Computed values

- corundum (Al2O3), C(O)–C(O) complex, lowest-energy structure taken separately for each charge: HSE06 (remark: not checked against measurements) ΔE^f (q = +2, E_F = E_v, hydrostatic, ΔV/V_0 = -1.5%) 269 meV, ΔE^f (q = +2, E_F = E_v, hydrostatic, ΔV/V_0 = +1.5%) -271 meV, E_form(ε_biax = -2%) − E_form(ε_biax = 0), (001) plane, q = +2, E_F = E_V 738 meV, E_form(ε_biax = +2%) − E_form(ε_biax = 0), (001) plane, q = +2, E_F = E_V -362 meV, formation enthalpy change of the defect in charge state +2 with uniaxial loading along [100] to -1% strain, preferred orientation, Fermi energy at the valence-band edge 117 meV, formation enthalpy change of the defect in charge state +2 with uniaxial loading along [100] to +1% strain, preferred orientation, Fermi energy at the valence-band edge -88 meV